BLYP gives the (11-20) face of MgZnO₂ (magnesium zinc oxide) [P3m1, no. 156] (6.5-Å-thick slab) (remark: doubtful: it includes the strain energy of another functional's geometry) a surface formation energy of 1.04 J m⁻². PET-OMat-S (machine-learned potential) gives the (11-20) face of Nb₂C (niobium carbide) [P-3m1, no. 164] (12.5-Å-thick slab) a surface formation energy of 2.88 J m⁻². r²SCAN gives the (11-20) face of InGa₃AlP₅ (indium gallium aluminum phosphide) [R3m, no. 160] (5.9-Å-thick slab) a surface formation energy of 0.91 J m⁻². GGA-PBEsol gives the (11-20) surface of CoMnN2 [R3m] (6.0 Å film) (remark: doubtful) a surface formation energy of 1.61 J m⁻². GGA-PBEsol gives the (001) face of Ru-Rh compound Ru₂Rh [C2/m, no. 12] (12.3-Å-thick slab) a surface formation energy of 2.84 J m⁻². r²SCAN predicts that the (11-20) surface of MoGeC2 [P3m1] (8.0 Å film) (remark: doubtful: it includes the strain energy of another functional's geometry) has a surface formation energy of 1.98 J m⁻². r2SCAN+D3(BJ) predicts that the (110) face of Sc₂Ta₂GaAs (scandium tantalum gallium arsenide) [F222, no. 22] (9.1-Å-thick slab) (remark: doubtful: it includes the strain energy of another functional's geometry) has a surface formation energy of 2.18 J m⁻². GGA-PBE predicts that the (100) face of IrPtO₄ (iridium platinum oxide) [Cmmm, no. 65] (12.9-Å-thick slab) has a surface formation energy of 0.87 J m⁻². DFT-LDA predicts that vacancy-ordered double perovskite Rb₂TeCl₆ (111) [Fm-3m, no. 225] (18.3-Å-thick slab) (remark: doubtful: it includes the strain energy of another functional's geometry) has a surface formation energy of 0.11 J m⁻². DFT-LDA predicts that the (11-20) face of ScZnAlO₄ (scandium zinc aluminum oxide) [R3m, no. 160] (6.5-Å-thick slab) has a surface formation energy of 0.58 J m⁻². GGA-PBEsol gives the (100) face of Ba₃Al₂Si₂ (barium aluminum silicide) [Immm, no. 71] (10.6-Å-thick slab) a surface formation energy of 0.88 J m⁻². r²SCAN gives the (010) face of Ta₂O₅ (tantalum oxide) [Cmmm, no. 65] (19.7-Å-thick slab) a surface formation energy of 0.79 J m⁻². In experiments on MgO (Fm-3m), the surface energy is 1.2 J/m² (single crystal, solid-vapour). GGA-PBEsol predicts that h-BN-type MgO (10-10) (18.1-Å-thick slab) has a surface formation energy of 1.15 J m⁻². GGA-PBE predicts that B1 PbSe (001) (18.5-Å-thick slab) (remark: doubtful: it includes the strain energy of another functional's geometry) has a surface formation energy of 0.16 J m⁻². Experiment gives ZnSe (F-43m) a surface energy of 0.6 J/m² ((110) face, fracture energy, fracture experiments). GGA-PBE predicts that wurtzite ZnSe (10-10) (14.0-Å-thick slab) has a surface formation energy of 0.28 J m⁻². CHGNet 0.3.0 (machine-learned potential) predicts that the (110) face of CaV₂O₆ (calcium vanadium oxide) [C2/m, no. 12] (13.7-Å-thick slab) has a surface formation energy of 0.31 J m⁻². GGA-PBE gives the (001) face of PdAs₂ (palladium arsenide) [C2/c, no. 15] (13.3-Å-thick slab) (remark: doubtful: it includes the strain energy of another functional's geometry) a surface formation energy of 1.14 J m⁻². GGA-PBE predicts that the (001) face of W₂MoSi₆ (tungsten molybdenum silicide) [Immm, no. 71] (19.4-Å-thick slab) has a surface formation energy of 2.68 J m⁻². GGA-PBEsol gives the (100) surface of In3PAsSb [Imm2] (8.7 Å film) a surface formation energy of 0.52 J m⁻². r²SCAN gives the (100) face of OsS₂ (osmium sulfide) [Pnnm, no. 58] (18.0-Å-thick slab) a surface formation energy of 2.22 J m⁻². DFT-LDA gives the (110) face of Ru-Ti compound RuTi [Pm-3m, no. 221] (10.7-Å-thick slab) a surface formation energy of 3.01 J m⁻². DFT-LDA gives the (010) face of Mg₄ZnO₅ (magnesium zinc oxide) [Immm, no. 71] (8.4-Å-thick slab) (remark: doubtful: it includes the strain energy of another functional's geometry) a surface formation energy of 1.31 J m⁻². GGA-PBEsol gives the (010) face of Fe-Co-Ni compound Fe₃CoNi₂ [C2/m, no. 12] (3.6-Å-thick slab) (remark: doubtful: it includes the strain energy of another functional's geometry) a surface formation energy of 3.01 J m⁻². GGA-PBE predicts that t-HfO₂ (100) (10.8-Å-thick slab) (remark: doubtful: the cells may differ in a second way, such as a distortion that only some of them made, so their differences needn't come from the stated change) has a surface formation energy of 0.95 J m⁻².